crystal, space group, theory, colour CIELAB (L*), colour CIELAB (a*), colour CIELAB (b*), colour CIELAB (C*)
TiNiZnAl, F-43m, r²SCAN, 72, 2, -4, 4